First-principles data

the (0 0 1) HfNb2Sn surface (P42/mmc, No. 131) was studied in DFT-PBEsol, where its surface energy σ equals 1.9 J/m2. Within DFT (r2SCAN), the (0 0 1) metaboric acid surface (P1, No. 1) is found to have a surface energy σ of 0.2 J/m2. Within r2SCAN+rVV10, the (103) surface of Mo2Tc (I4/mmm) is found to have a surface energy σ of 3.2 J/m2. Within r2SCAN+rVV10, the (301) surface of Sn3Te2Se (Pnma) is found to have a surface energy σ of 0.3 J/m2. Within DFT (r2SCAN), the (1 3 1) BaSc3Te6 surface (C2/m, No. 12) is found to have a surface energy σ of 0.4 J/m2. the (3 3 -1) ZnBe2Te3 surface (Cc, No. 9) was studied in DFT (r2SCAN), where its surface energy σ equals 0.4 J/m2. the (0001) InMoO3 surface (R3c, No. 161) was studied in r2SCAN+U (remark: may be polar), where its surface energy σ equals 1.4 J/m2. Within DFT (r2SCAN), the (3 1 1) C15 LaMg2 surface is found to have a surface energy σ of 0.9 J/m2. the (1 0 1) Zn2AsBr surface (I-42d, No. 122) was studied in r2SCAN+rVV10, where its surface energy σ equals 0.4 J/m2. the (1 1 1) Fe5CoB2 surface (Pmmn, No. 59) was studied in DFT (r2SCAN), where its surface energy σ equals 2.5 J/m2. the (10-10) Cs4Zn7Sn6Sb10 surface (R3c, No. 161) was studied in DFT (r2SCAN) (remark: may be polar), where its surface energy σ equals 0.4 J/m2. the (0001) Ti2Ag3CO2 surface (R-3m, No. 166) was studied in DFT-PBEsol, where its surface energy σ equals 0.2 J/m2.